Computed values

tetragonal HfO2 [P42/nmc, #137], C_O by DD-RSH-CAM (remark: an unsure finite-size correction) -> E(-2/+6) - E_VBM 4.13 eV, E_CBM - E(-2/+6) 3.19 eV
dissociation of adsorbed CH3 into CH2* and H* on Si-terminated t-WSi2(112) (tetragonal) by RPBE//rev-vdW-DF2 (remark: not checked against measurements; the surface itself rearranges) -> ΔE_rxn (species adsorbed separately) 0.57 eV
amorphous InGaZnO4 of low density (5.24 g/cm³), In atom (bonded to 4 O and 1 H; to 6 O without the defect; 1.87 Å from the defect) at interstitial H (charge -1; as H on metal; nearest metals In at 1.8 Å, In at 1.9 Å, Zn at 2.8 Å, Zn at 3.0 Å and Zn at 3.3 Å) by DFT (r2SCAN) (remark: not checked against measurements; a learned potential made the glass; usually not the lowest form at this charge; includes a lasting rearrangement of the glass; without the cell's charged background, about 0.2 eV higher per unit of positive charge; with the core hole its sign may differ) -> initial-state In 1s binding energy relative to the average for indium in the defect-free film -0.06 eV, initial-state chemical shift of the In 1s XPS binding energy from the same atom's defect-free value 0.28 eV
amorphous TiO2 with 4.1 OH per 100 Å² of surface, reaction O-H* + MoO2Cl2 → O-MoO2Cl* + HCl at a full inhibitor layer of acetylacetone (enol) (bound by Hacac + OH* → C5H7O2* + H2O; 2.0 per nm²), less one molecule per cell,, 1.46 nm² surface unit cell by r²SCAN+rVV10 (remark: not checked against measurements; one patch of a glass that a learned potential made) -> reaction energy to the fully separated products, referenced to the separated reactants -0.34 eV
2×1-reconstructed Si(100) slab with both atoms of every dimer singly H-terminated, Ru atom (in O3Ru; bonded to 3 O, and to 2 Si of the surface) of reacted RuO4 (split into O2Ru (on Si) and 2 × O (on Si)), θ = 0.85 nm⁻² by r²SCAN on r²SCAN+rVV10 geometries (remark: other products may be lower) -> Bader effective charge of ruthenium in the ground state 0.17 e
bare Cu(111) surface versus a methylated amorphous SiO2 surface used to model SiOCH, with 2.8 Si-CH3 and 1.4 OH per nm², initial uptake of bis(ethylcyclopentadienyl)ruthenium after the inhibitor (dimethylamino)trimethylsilane (100 Pa; a layer with a one-molecule gap in each cell wherever it stays, which leaves SiOCH with none), precursor partial pressure 10 Pa by transition-state theory on r²SCAN+rVV10 (no better than guessing on published processes) (remark: this method missed its lab check on sticking probabilities; first steps on ideal surfaces, not a film's selectivity; one patch of a glass that a learned potential made; the limits are for a further step that takes 1 s or no time; the slab may have a lower form; this approach missed its lab check on selectivity; uptake on Cu(111) may be too high; uptake on SiOCH may be too high) -> lower limit of log10 r_uptake(Cu(111)) − log10 r_uptake(SiOCH) at 150 °C 16.4, upper bound for the uptake rate on Cu(111) relative to that on SiOCH, as log10, at 150 °C 22.8
CH3CHCH2 adsorbed on (10-11)-oriented ε-TaN terminated by nitrogen atoms by r²SCAN+rVV10//rev-vdW-DF2 (remark: the same calculation in rev-vdW-DF2 missed its lab check) -> adsorption energy E_ads (negative = bound) -2.39 eV, formation energy relative to CH4(g) and H2(g) 0.78 eV
amorphous SiO2 with 4.1 OH per nm², reaction [C4H12NSi]* + Mo(C6H6)2 → [C4H12NSi]Mo(C6H6)* + C6H6 at a full inhibitor layer of bis(dimethylamino)dimethylsilane (bound by SiMe2(NMe2)2 + H* → SiC4H12N* + C2H7N; 2.1 per nm²), 1.45 nm² cell by r²SCAN+rVV10 (remark: not checked against measurements; from a constrained structure, not a true saddle; one patch of a glass that a learned potential made; the slab has a lower form) -> activation barrier relative to the adsorbed state 1.82 eV
H loss from cyclo[CCCH2CH2CCHCH2CH]* to the surface, giving cyclo[CCCH2CH2CCCH2CH]* + H*, on Ru(0001) by harmonic transition-state theory on r²SCAN+rVV10//rev-vdW-DF2 (remark: the same calculation in rev-vdW-DF2 missed its lab check on barriers) -> log10 of the forward rate coefficient in s⁻¹ at 200 °C 11.8, log10 of the forward rate coefficient in s⁻¹ at 300 °C 12.1, log10 of the forward rate coefficient in s⁻¹ at 400 °C 12.3, log10(k_rev/s⁻¹) at 300 °C, per site at unit coverages 7.0
polar orthorhombic (Pca21) ZrO2 with Al on 6.25% of the cation sites and Ta on 6.25% of the cation sites, stress-free, one quasi-random Zr28Al2Ta2O64 cell by r²SCAN+rVV10 -> unit-cell volume per cation site 33.45 Å^3, ⟨δ_polar⟩ of the anions from fluorite sites 0.251 angstrom
pseudomorphic Ti on Ir(100), 3 monolayers by r²SCAN+rVV10 -> vacuum level relative to the Fermi level 4.22 eV, nearest-neighbour distance between first-layer atoms and substrate Ir atoms 2.71 angstrom, magnitude of the Hirshfeld spin moment per top-layer atom 1.20 μB, surface-layer d-band centre with respect to the Fermi level 1.34 eV
reaction Al(CH3CH(CH2)CH3)2(EtCp)* → Al(CH3CH(CH2)CH3)2* + (EtCp)* on Al/Co-terminated CoAl(110) by harmonic transition-state theory on optB88-vdW//rev-vdW-DF2 (remark: the same calculation in rev-vdW-DF2 missed its lab check on barriers) -> log10(k_rev/s⁻¹) at 300 °C, per site at unit coverages 5.2, reactive sticking coefficient at 300 °C (log10) 0.0
borophosphosilicate glass (BPSG) with 3 B and 2 P atoms per 14 Si atoms (Si28B6P4O75 cell), reaction P=O + H2O → P(OH)-OH of one molecule with one P=O bond, at one 1.45 Å bond picked as typical, with the attacked P bonded to O at 1.45, O at 1.57, O at 1.57 and O at 1.58 Å, and the double bond's O to P at 1.45 Å, the 1st of 2 such by PBE0-D3(BJ) on r²SCAN+rVV10 geometries (remark: not checked against measurements; the glass is a bond-switching model; other bonds change too) -> pre-reactive complex energy relative to the separated reactants (free molecule and empty glass) -0.54 eV
CH2CNCH2 adspecies on the Si termination of NiSi2(111) by r²SCAN+rVV10//rev-vdW-DF2 (remark: the same calculation in rev-vdW-DF2 missed its lab check) -> energy of formation from CH4(g), NH3(g) and H2(g) 4.36 eV
amorphous Al2O3 (7.2 F nm⁻²), reaction Al* + F* + HBr(g) → AlBr* + HF(g) at a top Al atom (originally bonded to 2 O and 2 F), surface unit cell of 1.11 nm² by HSE06-D3(BJ)//r²SCAN+rVV10 (remark: not checked against measurements; one patch of a glass that a learned potential made; the surface is metastable, as it has a lower form) -> ligand-uptake reaction energy 0.09 eV
MoF2Cl⁺ formation from gaseous MoF2Cl2⁺ by neutral loss of Cl by ωB97M-V//ωB97X-D3(BJ) (remark: not checked against measurements) -> energy change on dissociation at 0 K 3.36 eV